Calculated properties

BiAs2Te3 (P-3m1), +2.4% shear strain between [1-100] and [0001] / HSE06+D3(BJ) / calculated direct band gap 0.157 eV
Rb3NbO4 (I-42m), +4.5% biaxial strain in the (100) plane / SCAN / calculated direct band gap 3.541 eV
AlSiTe3 (C2/m), on the lattice of InSiTe3 / GW (G0W0@r2SCAN) / calculated direct band gap 2.026 eV
monoclinic C10H2Cl2O2S2 (P21/c), at 2 GPa / r2SCAN+D4 / calculated direct band gap 0.617 eV
rhombohedral Pb5Se2Sn2Te5 (R3m), at 1 GPa / PBEsol / calculated direct band gap 0.210 eV
cubic platinum pernitride (PtN2) (Pa-3), +1.5% uniaxial strain along [001] / HSE06 / calculated direct band gap 2.710 eV / energy difference ΔE with respect to the unstrained lattice 5.112 meV per atom / applied uniaxial stress (σ > 0 for tension) 11.75 GPa
RbBi2NbSe6 (C2/m) / HSE06 / calculated direct band gap 0.687 eV
monoclinic C18H8N4O2 (C2/m), at 2 GPa / rVV10 / calculated direct band gap 1.350 eV